crystal	system	functional	remark	-1/-2 trap level above the valence band edge of 4H-SiC [eV]	-2/-3 trap level above the valence band edge of 4H-SiC [eV]	-3/-4 trap level above the valence band edge of 4H-SiC [eV]
Si vacancy near the interface of a SiO2 layer on 4H-SiC(11-20)	5.3 Å into the 4H-SiC from interface 1, at a site bonded to 4 C	TASK	one site in one model; the same calculation in HSE06 missed its lab check	1.93	2.41	2.96